HfTiSi2O8 (Immm)
functional: r2SCAN
ΔH_f: -3.14 eV atom⁻¹